{"compound": "TiNbRu₄Al₂", "space_group": "R-3m", "method": "r2SCAN meta-GGA", "cell length a [Å]": 4.316, "unit-cell edge length c [Å]": 21.14}
{"compound": "ZnCdSe₂", "space_group": "R3m", "method": "DFT (PBEsol)", "cell length a [Å]": 4.132, "unit-cell edge length c [Å]": 20.45}